## YPd2Sn (P63/mmc), (10-10) surface, 3.9 Å film
HSE06 hybrid DFT results
remark: doubtful: it includes the strain energy of another functional's geometry
γ<sub>surf</sub>: 1.53 J m-2

## Ru<sub>2</sub>Co(11-20) surface (P-6m2), 4.0 Å thick film
BLYP results
remark: doubtful: it includes the strain energy of another functional's geometry
γ<sub>surf</sub>: 2.30 J m-2

## WRu2Zn (Fm-3m), (110) surface, 8.6 Å film
DFT (PBEsol) results
γ<sub>surf</sub>: 2.77 J m-2

## Mg<sub>3</sub>IrCu(100) surface (Cmcm), 4.4 Å thick film
HSE06 hybrid DFT results
remark: doubtful: it includes the strain energy of another functional's geometry
γ<sub>surf</sub>: 1.02 J m-2

## Co<sub>6</sub>Cu(001) surface (C2/m), 7.3 Å thick film
HSE06 hybrid DFT results
remark: doubtful: it includes the strain energy of another functional's geometry
γ<sub>surf</sub>: 2.01 J m-2

## LaScC(010) surface (Pmmn), 13.7 Å thick film
vdW-DF3-opt1 results
remark: doubtful: it includes the strain energy of another functional's geometry
γ<sub>surf</sub>: 1.02 J m-2

## CaHf<sub>2</sub>Ir<sub>2</sub>(100) surface (I4/mmm), 4.4 Å thick film
HSE06 hybrid DFT results
remark: doubtful: it includes the strain energy of another functional's geometry
γ<sub>surf</sub>: 1.53 J m-2

## ordered Cd<sub>0.2</sub>Zn<sub>0.8</sub>Te(100) surface (I-4), 4.9 Å thick film
WC results
remark: doubtful: it includes the strain energy of another functional's geometry
γ<sub>surf</sub>: 0.52 J m-2

## Pt<sub>2</sub>AgGa<sub>2</sub>(100) surface (P4/mbm), 7.4 Å thick film
HSE06 hybrid DFT results
remark: doubtful: it includes the strain energy of another functional's geometry
γ<sub>surf</sub>: 1.52 J m-2

## Ca<sub>3</sub>Ag<sub>2</sub>Ge<sub>4</sub>(010) surface (C2/m), 4.4 Å thick film
MACE-MPA-0 (machine-learned potential) results
γ<sub>surf</sub>: 0.74 J m-2

## Cs2HgF6 (Fm-3m), (110) surface, 9.6 Å film
SevenNet-0 (machine-learned potential) results
γ<sub>surf</sub>: 0.08 J m-2

## Ti<sub>2</sub>NbRu<sub>6</sub>Al<sub>3</sub>(10-10) surface (P-3m1), 11.1 Å thick film
DFT (PBEsol) results
γ<sub>surf</sub>: 2.87 J m-2